The neutral selenium vacancy (site 3 of 3) in enargite-type copper selenophosphate (32-atom simulation cell, with respect to the elemental phases) was studied in PBE (remark: doubtful: it includes the strain energy of another functional's geometry), where its energy of formation equals 1.43 eV.

Within LDA, the neutral germanium vacancy (site 1 of 2) in Ge2SbGaTe5 (#156) (36-atom simulation cell, with respect to the elemental phases) (remark: doubtful: it includes the strain energy of another functional's geometry) is found to have an energy of formation of 1.08 eV.

The neutral silicon vacancy (site 2 of 2) in ordered Ge0.25Si0.75O2 (#5) (24-atom simulation cell, with respect to the elemental phases) was studied in PBEsol, where its energy of formation equals 15.40 eV.

Neutral antisite yttrium on the niobium sublattice in NbYB4 (#47) (24-atom simulation cell, with respect to the elemental phases) was studied in PET-OMat-S (machine-learned potential), where its energy of formation equals 0.64 eV.

A neutral Se-on-S antisite (site 3 of 6) in Sn2S3Se (P3m1) (36-atom cell, from the pure elements) was studied in revTPSS (remark: doubtful: it includes the strain energy of another functional's geometry), where its energy of formation equals 0.10 eV.

Within SevenNet-0 (machine-learned potential), the neutral tin vacancy (site 3 of 4) in ordered Sn0.5Ge0.25Si0.25 (#156) (32-atom simulation cell, with respect to the elemental phases) is found to have an energy of formation of 1.85 eV.

Within r2SCAN, neutral antisite tellurium on the indium sublattice in InBTeF4 (#216) (28-atom simulation cell, with respect to the elemental phases) is found to have an energy of formation of 1.55 eV.

Neutral antisite germanium on the tellurium sublattice (next to 6 Ge) in ScGe2SbTe5 (#156) (36-atom simulation cell, with respect to the elemental phases) was studied in PET-MAD-S 1.6 (machine-learned potential) (remark: doubtful: it includes the strain energy of another functional's geometry), where its energy of formation equals 1.62 eV.

The neutral silver vacancy in AgNb3 (#10) (Nb-rich limit, 32-atom supercell) was studied in PBEsol, where its energy of formation equals 2.41 eV.

Neutral antisite tin on the cadmium sublattice in SnCdPt2 (#187) (32-atom simulation cell, with respect to the elemental phases) was studied in PBE, where its energy of formation equals -0.89 eV.

Within LDA, the neutral molybdenum vacancy (site 3 of 4) in Mo2TiSiC4 (#156) (48-atom simulation cell, with respect to the elemental phases) (remark: doubtful: it includes the strain energy of another functional's geometry) is found to have an energy of formation of 2.77 eV.

Within PBEsol, a neutral P interstitial in Ga4PSb3 (Amm2) (32-atom cell, from the pure elements) is found to have an energy of formation of 1.47 eV.

Neutral antisite phosphorus on the tellurium sublattice in a sheet of FePTe3 (30-atom simulation cell, with respect to the elemental phases) was studied in PET-OMat-S (machine-learned potential), where its energy of formation equals -0.06 eV.

Within PET-OMAD-S (machine-learned potential), neutral antisite indium on the gold sublattice in In2Au4Rb (#140) (28-atom simulation cell, with respect to the elemental phases) is found to have an energy of formation of 0.11 eV.

Within MACE-MPA-0 (machine-learned potential), the neutral tantalum vacancy in WTa (#65) (W-rich limit, 32-atom supercell) is found to have an energy of formation of 3.56 eV.

Neutral interstitial hydrogen in monoclinic hafnium dioxide (#14) (Hf-rich limit, 24-atom supercell) was studied in PBE (remark: doubtful: it includes the strain energy of another functional's geometry), where its energy of formation equals 2.49 eV.

Neutral antisite tin on the silicon sublattice in Sn2SiGeC4 (#115) (32-atom simulation cell, with respect to the elemental phases) was studied in PBE (remark: doubtful: it includes the strain energy of another functional's geometry), where its energy of formation equals 2.49 eV.

Within PET-OMat-S (machine-learned potential), the neutral palladium vacancy in AuPd (#166) (biaxially strained by -0.5% in the (0001) plane ({111} in cubic notation), cell of 32 atoms, palladium-rich conditions) is found to have an energy of formation of 1.05 eV.

Within SevenNet-l3i5 (machine-learned potential), a neutral Li interstitial in Sc4AlN5 (R-3m) (40-atom cell, from the pure elements) is found to have an energy of formation of 1.79 eV.

A neutral nitrogen self-interstitial in willemite-II trisilicon tetranitride (#220) (N-rich limit, 56-atom supercell) was studied in r2SCAN (remark: doubtful: it includes the strain energy of another functional's geometry), where its energy of formation equals 4.95 eV.

Neutral antisite indium on the potassium sublattice in InKBr2 (#164) (36-atom simulation cell, with respect to the elemental phases) was studied in PBEsol (remark: doubtful: it includes the strain energy of another functional's geometry), where its energy of formation equals 2.37 eV.

Within r2SCAN+SOC, the neutral tellurium vacancy (next to 2 Hg and 2 Zn) in Zn2Hg2CdTe5 (#8) (30-atom simulation cell, with respect to the elemental phases) (remark: doubtful: it includes the strain energy of another functional's geometry) is found to have an energy of formation of 1.62 eV.

The neutral indium vacancy in chalcopyrite AISe (32-atom simulation cell, with respect to the elemental phases) was studied in r2SCAN, where its energy of formation equals 4.02 eV.

A neutral C vacancy in Nb2AlC MAX phase (P63/mmc) (32-atom cell, from the pure elements) was studied in PBE, where its energy of formation equals 2.53 eV.

Neutral interstitial oxygen in Zn2CdS3 (#119) (30-atom simulation cell, with respect to the elemental phases) was studied in r2SCAN+rVV10 (remark: doubtful: it includes the strain energy of another functional's geometry), where its energy of formation equals -0.01 eV.

Within MACE-MPA-0 (machine-learned potential), the neutral platinum vacancy in half-Heusler SnPtTi (24-atom simulation cell, with respect to the elemental phases) is found to have an energy of formation of 3.54 eV.

The neutral tin vacancy in ordered Sn0.5Si0.5O2 (#20) (24-atom simulation cell, with respect to the elemental phases) was studied in WC (remark: doubtful: it includes the strain energy of another functional's geometry), where its energy of formation equals 10.63 eV.

Within LDA, the neutral nitrogen vacancy (next to 2 Mo and 4 W) in ordered W0.5Mo0.5N (#25) (32-atom simulation cell, with respect to the elemental phases) is found to have an energy of formation of 0.76 eV.

Neutral antisite sulfur on the selenium sublattice (next to 2 Hg and 2 Mg) in HgMg3S2Se2 (#25) (32-atom simulation cell, with respect to the elemental phases) was studied in PBE, where its energy of formation equals -0.13 eV.

Within PBEsol, a neutral Mg interstitial in MgSi2 (R-3m) (48-atom cell, Mg-rich) (remark: doubtful) is found to have an energy of formation of 1.55 eV.

Within r2SCAN, neutral antisite aluminum on the lithium sublattice in LiAlO2 (lithium metaaluminate) (#92) (32-atom simulation cell, with respect to the elemental phases) (remark: doubtful: it includes the strain energy of another functional's geometry) is found to have an energy of formation of 4.34 eV.

Neutral interstitial hydrogen in K6Si2O7 (#14) (30-atom simulation cell, with respect to the elemental phases) was studied in PBEsol, where its energy of formation equals 1.99 eV.